First-principles data

- Fe2ZrGe2 [I4/mmm], on the lattice of Fe2ZrSi2: DFT (r2SCAN) density of states within about 0.2 eV of the Fermi level 0.681 states/eV per atom